Cu2O in Pn-3m, N on O's site
functional: HSE
remark: not checked against measurements
highest stable charge: 1 e
lowest stable charge: -1 e

zinc-blende CdS in F-43m, In on Cd's site
functional: HSE
remark: a further charge may be stable; this method missed its lab check
highest stable charge: 1 e
lowest stable charge: 0.00 e

monoclinic zirconium dioxide, substitutional Cr on the Zr site (CrZr)
functional: HSE
remark: this method missed its lab check
highest stable charge: 2 e
lowest stable charge: -2 e

C-type dysprosia, substitutional W on the Dy site (WDy), lattice site of multiplicity 8 and Wyckoff letter a, bonded to 6 O, bond lengths averaging 2.28 Å
functional: r2SCAN with HSE06 band edges
highest stable charge: 3 e

Aurivillius-phase SBT in Cmc21, No. 36, substitutional Sn on the Bi site (SnBi)
functional: HSE
remark: not checked against measurements
highest stable charge: 1 e
lowest stable charge: -1 e

β-silicon nitride in P63/m, No. 176, substitutional Bi on the Si site (BiSi)
functional: r2SCAN with HSE06 band edges
remark: this method missed its lab check
highest stable charge: 1 e
lowest stable charge: -3 e

h-boron nitride in P63/mmc, No. 194, Na interstitial defect (Na_i)
functional: r2SCAN+rVV10 with HSE06 band edges
remark: a lower state may be missing; a further charge may be stable
highest stable charge: 1 e
lowest stable charge: 0.00 e

alpha-germanium monoselenide, substitutional Na on the Ge site (NaGe)
functional: r2SCAN+rVV10 with HSE06 band edges
remark: this method missed its lab check
highest stable charge: 0.00 e
lowest stable charge: -1 e

zinc-blende gallium antimonide in F-43m, No. 216, substitutional Ge on the Sb site (GeSb)
functional: r2SCAN+rVV10 with HSE06 band edges
remark: this method missed its lab check
highest stable charge: 0.00 e
lowest stable charge: -1 e

ferroelectric lithium tantalate, substitutional Si on the O site (SiO)
functional: HSE
remark: a further charge may be stable
highest stable charge: 6 e
lowest stable charge: -2 e

4H-silicon carbide in P63mc, No. 186, substitutional K on the Si site (KSi), lattice site of multiplicity 2 and Wyckoff letter a, bonded to 4 C, bond lengths averaging 1.88 Å
functional: DD-RSH-CAM
highest stable charge: 1 e
lowest stable charge: -3 e

HfZrO4 in P21, Cu on Zr's site, an ordered alloy
functional: HSE
remark: the carriers may be the host's own; a charge may not be stable; a further charge may be stable; this method missed its lab check
highest stable charge: 3 e